{"compound": "monoclinic Nb2Pd3Pt4", "space_group": "C2/m, monoclinic", "method": "r2SCAN", "plasma frequency [eV]": 3.42, "rms Fermi velocity [×10⁵ m/s]": 3.69, "resistivity times mean free path [×10⁻¹⁶ Ω m²]": 16.4, "lowest plasma frequency [eV]": 2.83, "highest plasma frequency [eV]": 3.70, "resistivity times mean free path along best axis [×10⁻¹⁶ Ω m²]": 13.6}
{"compound": "orthorhombic Ca3GePd3", "space_group": "Cmcm, orthorhombic", "method": "r2SCAN", "field gradient Vzz (Ge) [×10²¹ V/m²]": 3.75, "field gradient's asymmetry (Ge)": 0.39, "quadrupole coupling size (Ge) [MHz]": 17.8, "highest NQR line (Ge) [MHz]": 2.93}